With DFT-HSE06, we obtain for monoclinic CaCoTeO5(110) in C2/c, #15 (10.1 Å film) a CBM depth below vacuum of 3.1 eV.
With DFT-r2SCAN, we obtain for Ca3PCl3 perovskite a Hill-averaged shear modulus G_H of 29.94 GPa, an E_VRH of 73.17 GPa, a second-order elastic constant C11 of 103.8 GPa, a second-order elastic constant C12 of 13.87 GPa, a second-order elastic constant C44 of 22.68 GPa and an isotropic Poisson ratio (VRH) of 0.222.
With PET-MAD-S 1.6 (machine-learned potential), we obtain for hexagonal Nb2ZnAl3 in P63/mmc, #194 a formation enthalpy of -0.4 eV atom⁻¹.
Calculations on a 2D sheet of monoclinic Hf2ZrS4Se2 in C2, #5 (1 layer) with HSE06+D3 yield a CBM depth below vacuum of 4.9 eV.
With r2SCAN+D3(BJ)-ATM, we obtain for V_Se^{×} (next to 3 In) in a sheet of InSe2 (24-atom cell) (remark: doubtful) a work function of 6.2 eV.
Calculations on V_Ba^{×} in rhombohedral BaCoS2O8 in R-3, #148 (48-atom cell) with HLE16 (remark: doubtful: the moment doesn't fit the electron count, so bands are partly filled on this k-mesh) yield a total spin moment m_s of the cell of 6.838 Bohr magnetons and a largest local magnetic moment (spin contribution) of 2.796 Bohr magnetons.
Calculations on Hf_V in tetragonal Ta5VSn2 in P-4m2, #115 (1 in 4) with DFT-r2SCAN yield an energy of substitution of -0.2 eV.
With DFT-PBEsol, we obtain for V_Si^{×} (site 2 of 3) in trigonal ordered Ge0.75Si0.25 in P3, #143 (72-atom cell, Ge-rich) (remark: doubtful) an E_form of 2.0 eV.
With DFT-HSE06, we obtain for V_Hf^{×} (site 2 of 3) in trigonal Hf2Se3 in P-31c, #163 (40-atom cell, Hf-rich) (remark: doubtful: it includes the strain energy of another functional's geometry) an E_form of 0.3 eV.
Calculations on alpha-gallium oxide in R-3c, #167 with DFT-PBEsol yield a length of lattice vector a of 5.006 Å and a unit-cell parameter c of 13.46 Å. Experiment gives it a = 4.98, c = 13.43 Å (α).
With SevenNet-l3i5 (machine-learned potential), we obtain for orthorhombic CsNa2H3 in Immm, #71 (remark: without LO-TO splitting) a highest Γ-point phonon frequency of 877 cm^-1.
With DFT-PBEsol, we obtain for Be_Bi (3-fold site) in pilsenite (Bi4Te3) (1 in 16) an energy of substitution of 2.0 eV.